Simulation summary

We ran r2SCAN+rVV10//rev-vdW-DF2 on τ-Ni23B6 (remark: only collinear orders in a small cell were searched) and found that its total magnetization per formula unit is 2.87 μ_B and its largest atomic magnetic moment is 1.06 μ_B.

We ran r2SCAN+rVV10//rev-vdW-DF2 on Zn3V (Pm-3m) (remark: only collinear orders in a small cell were searched) and found that its total magnetization per formula unit is 1.13 μ_B and its largest atomic magnetic moment is 1.19 μ_B.

When RhF5 (P2_1/c) is calculated with rev-vdW-DF2 (remark: open d shells are described poorly without a U; only collinear orders in a small cell were searched), the total magnetization per formula unit is 2 μ_B and the largest atomic magnetic moment is 1.10 μ_B.

We ran rev-vdW-DF2 on V3Al (Pm-3n) (remark: has imaginary modes; only collinear orders in a small cell were searched) and found that its total magnetization per formula unit is 0.74 μ_B and its largest atomic magnetic moment is 0.23 μ_B.